DFT results

Within r²SCAN, S replacing Ni at the Σ5 (310) symmetric tilt boundary about [001] in fluorite-structured NiSi$_2$ (one Ni atom replaced by solute per 0.92 nm² of GB, 0.3 Å from the boundary plane) (remark: not checked against measurements; the solute relaxes over 1 Å off that site) is found to have a segregation energy from substitutional solution in the NiSi$_2$ bulk (negative when the solute is bound) of -1.78 eV.